Calculated properties

1. surface-fluorinated monoclinic HfO2(-111) (F coverage: 18.3 atoms/nm²), reaction Hf* + PMe3(g) → Hf(PMe3)* at a top Hf atom (originally bonded to already come out onto the surface, 6.3 Å from its site, and has 6 F), with surface reconstruction, 1.31 nm² surface cell: RPBE//r²SCAN+rVV10 (remark: not checked against measurements; a state may be metastable; the surface has many rebuilt forms, and lower ones may exist; the surface is metastable, as it has a lower form) reaction energy of the ligand's uptake -0.34 eV
2. clean wurtzite ZnO(10-10) surface, reaction Zn* + Hhfac(g) → Zn(hfac)* + H* (on O) at a top Zn atom (originally bonded to 3 O), 1.34 nm² slab cell: RPBE//r²SCAN+rVV10 (remark: not checked against measurements) reaction energy of the ligand's uptake -1.02 eV
3. CoCl2(10-14) surface, reaction Co* + Cl* + HCOOH(g) → Co(HCOO)* + HCl(g) at a top Co atom (originally bonded to 5 Cl), 1.49 nm² slab cell: HSE06-D3(BJ)//r²SCAN+rVV10 (remark: not checked against measurements) reaction energy of the ligand's uptake 0.31 eV
4. (110) surface of α-PdCl2, reaction Pd* + NH3(g) → Pd(NH3)* at a top Pd atom (originally bonded to 4 Cl), 1.55 nm² slab cell: HSE06-D3(BJ)//r²SCAN+rVV10 (remark: not checked against measurements) reaction energy of the ligand's uptake -0.45 eV
5. surface-fluorinated monoclinic ZrO2(-111) (F coverage: 18.0 atoms/nm²), reaction Zr(acac)* + F* + Hacac(g) → Zr(acac)2* + HF(g) at a top Zr atom (originally bonded to already come out onto the surface, 6.4 Å from its site, and has 6 F), with surface reconstruction, 1.33 nm² surface cell: HSE06-D3(BJ)//r²SCAN+rVV10 (remark: not checked against measurements; crowded by its periodic images; includes a rearrangement of the surface; the surface has many rebuilt forms, and lower ones may exist; the surface is metastable, as it has a lower form) reaction energy of the ligand's uptake -0.73 eV
6. CuCl2(001) surface, reaction Cu(PMe3)* + PMe3(g) → Cu(PMe3)2* at a top Cu atom (originally bonded to 4 Cl), 1.67 nm² slab cell: RPBE//r²SCAN+rVV10 (remark: not checked against measurements; a lower magnetic state may exist; a state may be metastable; a structure isn't fully relaxed; another spin state is close in energy; includes a change of distant moments; its electronic state is in doubt) reaction energy of the ligand's uptake -0.51 eV
7. LaF3(0001) surface, reaction LaBr* + F* + HBr(g) → LaBr2* + HF(g) at a top La atom (originally bonded to 9 F), 1.33 nm² slab cell: r²SCAN+rVV10 (remark: not checked against measurements) reaction energy of the ligand's uptake -0.21 eV
8. fluorinated β-Ga2O3 (010) surface with an F coverage of 11.6 nm⁻², reaction Ga* + PMe3(g) → Ga(PMe3)* at a top Ga atom (originally bonded to 3 F and 2 O), 1.37 nm² slab cell: ωB97M-V//r²SCAN+rVV10 (remark: not checked against measurements; the surface is metastable, as it has a lower form) reaction energy of the ligand's uptake -2.39 eV
9. amorphous GaF3, reaction GaCl* + F* + SiCl4(g) → GaCl2* + SiFCl3(g) at a top Ga atom (originally bonded to 5 F), 1.39 nm² cell: rev-vdW-DF2//r²SCAN+rVV10 (remark: not checked against measurements; a state may be metastable; one site of one small amorphous model) reaction energy of the ligand's uptake -0.60 eV
10. fluorinated α-Al2O3(0001) with 15.3 F/nm², reaction AlBr2* + F* + SiBr4(g) → AlBr3* + SiFBr3(g) at a top Al atom (originally bonded to 3 O and 3 F), 1.37 nm² slab cell: HSE06-D3(BJ)//r²SCAN+rVV10 (remark: not checked against measurements; a state may be metastable) reaction energy of the ligand's uptake 0.73 eV
11. β-ZrF4(100), reaction Zr(CH3)2* + F* + CH4(g) → Zr(CH3)3* + HF(g) at a top Zr atom (originally bonded to 6 F), 1.54 nm² cell: RPBE//r²SCAN+rVV10 (remark: not checked against measurements) reaction energy of the ligand's uptake 3.21 eV
12. NiF2(110) surface, reaction Ni(CH3)* + F* + CH4(g) → Ni(CH3)2* + HF(g) at a top Ni atom (originally bonded to 5 F), 1.20 nm² slab cell: rev-vdW-DF2//r²SCAN+rVV10 (remark: not checked against measurements; includes a rearrangement of the surface) reaction energy of the ligand's uptake 1.01 eV
13. ZrF4(100) in the β phase, reaction Zr* + CH3CN(g) → Zr(CH3CN)* at a top Zr atom (originally bonded to 6 F), 1.54 nm² slab cell: r²SCAN+rVV10 (remark: not checked against measurements) reaction energy of the ligand's uptake -1.58 eV
14. NiCl2(10-14) surface, reaction Ni(CH3CN)* + CH3CN(g) → Ni(CH3CN)2* at a top Ni atom (originally bonded to 5 Cl), 1.44 nm² slab cell: ωB97M-V//r²SCAN+rVV10 (remark: not checked against measurements) reaction energy of the ligand's uptake 0.14 eV
15. MgCl2(10-14) surface, reaction Mg* + Cl* + HI(g) → MgI* + HCl(g) at a top Mg atom (originally bonded to 5 Cl), 1.56 nm² slab cell: r²SCAN+rVV10 (remark: not checked against measurements) reaction energy of the ligand's uptake 0.13 eV
16. α-AlF3(01-12) carrying one AlF3 adspecies, reaction Al(SCH3)* + F* + CH3SH(g) → Al(SCH3)2* + HF(g) at the added Al atom (originally bonded to 5 F), 1.92 nm² slab cell: RPBE//r²SCAN+rVV10 (remark: not checked against measurements) reaction energy of the ligand's uptake 0.77 eV
17. fluorinated Y2O3(111) surface of the bixbyite phase at a F coverage of 3.1 nm⁻², reaction Y(CH3)2* + F* + CH4(g) → Y(CH3)3* + HF(g) at a top Y atom (originally bonded to 3 O and 3 F), 1.94 nm² slab cell: RPBE//r²SCAN+rVV10 (remark: not checked against measurements; a state may be metastable) reaction energy of the ligand's uptake 3.20 eV
18. bare hexagonal La2O3(0001), reaction La(HCOO)* + HCOOH(g) → La(HCOO)2* + H* (on O) at a top La atom (originally bonded to 6 O), 1.20 nm² cell: r²SCAN+rVV10 (remark: not checked against measurements) reaction energy of the ligand's uptake -2.22 eV
19. YF3(010) surface, reaction Y* + F* + H2(g) → YH* + HF(g) at a top Y atom (originally bonded to 8 F), 1.66 nm² slab cell: RPBE//r²SCAN+rVV10 (remark: not checked against measurements) reaction energy of the ligand's uptake 2.18 eV
20. fluorinated (110)-oriented rutile SnO2 with a surface fluorine concentration of 9.3 atoms nm⁻², reaction SnCl2* + F* + HCl(g) → SnCl3* + HF(g) at a top Sn atom (originally bonded to 5 O and 1 F), 1.29 nm² slab cell: RPBE//r²SCAN+rVV10 (remark: not checked against measurements; a state may be metastable; sensitive to the slab's thickness) reaction energy of the ligand's uptake -0.72 eV
21. LiF(100), reaction Li* + F* + HCOOH(g) → Li(HCOO)* + HF(g) at a top Li atom (originally bonded to 5 F), 1.18 nm² cell: ωB97M-V//r²SCAN+rVV10 (remark: not checked against measurements) reaction energy of the ligand's uptake 0.58 eV
22. ScF3(100) at its fivefold site, reaction Sc* + F* + HI(g) → ScI* + HF(g) at a top Sc atom (originally bonded to 5 F), 1.62 nm² slab cell: rev-vdW-DF2//r²SCAN+rVV10 (remark: not checked against measurements) reaction energy of the ligand's uptake 0.13 eV
23. LaCl3(10-10) surface, reaction La* + TMEDA(g) → La(TMEDA)* (TMEDA = tetramethylethylenediamine) at a top La atom (originally bonded to 8 Cl), 1.96 nm² slab cell: ωB97M-V//r²SCAN+rVV10 (remark: not checked against measurements; a state may be metastable) reaction energy of the ligand's uptake -1.33 eV
24. clean NiO(100), reaction Ni(Me2amd)* + H(Me2amd)(g) → Ni(Me2amd)2* + H* (on O) (Me2amd = N,N'-dimethylacetamidinate) at a top Ni atom (originally bonded to 5 O), 1.38 nm² slab cell: RPBE//r²SCAN+rVV10 (remark: not checked against measurements; crowded by its periodic images) reaction energy of the ligand's uptake 0.36 eV
25. GaN(0001), with three Cl for every four top Ga atoms, reaction Ga* + Cl* + Hhfac(g) → Ga(hfac)* + HCl(g) at a top Ga atom (originally bonded to 3 N and 2 Cl), 1.05 nm² slab cell: rev-vdW-DF2//r²SCAN+rVV10 (remark: not checked against measurements; the polar slab has an unscreened field) reaction energy of the ligand's uptake 0.64 eV
26. InF3(01-12) surface, reaction In* + TMEDA(g) → In(TMEDA)* (TMEDA = tetramethylethylenediamine) at a top In atom (originally bonded to 6 F), 1.17 nm² slab cell: r²SCAN+rVV10 (remark: not checked against measurements) reaction energy of the ligand's uptake -2.26 eV
27. HfF4(100) with one added HfF4 unit, reaction Hf* + F* + HBr(g) → HfBr* + HF(g) at the added Hf atom (originally bonded to 6 F), 1.52 nm² cell: rev-vdW-DF2//r²SCAN+rVV10 (remark: not checked against measurements) reaction energy of the ligand's uptake 0.30 eV
28. SnF4(001) surface, reaction Sn(CH3)2* + F* + CH4(g) → Sn(CH3)3* + HF(g) at a top Sn atom (originally bonded to 6 F), 1.65 nm² slab cell: rev-vdW-DF2//r²SCAN+rVV10 (remark: not checked against measurements; a state may be metastable) reaction energy of the ligand's uptake 1.15 eV
29. ZnF2(110), reaction ZnBr* + F* + HBr(g) → ZnBr2* + HF(g) at a top Zn atom (originally bonded to 5 F), 1.65 nm² cell: ωB97M-V//r²SCAN+rVV10 (remark: not checked against measurements) reaction energy of the ligand's uptake -0.33 eV